Simulation summary

silver sulphide (Ag2S) (space group Cmcm, no. 63) was studied in r²SCAN, where its theoretical band gap equals 1.45 eV. Experimentally, Ag2S (α, P21/c) has a band gap of 0.9 eV (bulk, approximate value). Within PBE, the (010) surface of CuSc (space group Cmcm) (14.8 Å film) (remark: doubtful: it includes the strain energy of another functional's geometry) is found to have a surface energy of 1.18 J/m2.